formula; symmetry; system; theory; calculated widest band gap in the vicinity of the Fermi level [eV]; calculated E_LUMO − E_HOMO [eV]
triclinic MgPb5S2Se4; P-1, no. 2; Sn(Pb) center (next to 6 Se), 1 of 20 replaced; DD-r2SCANH; 1.139; 1.139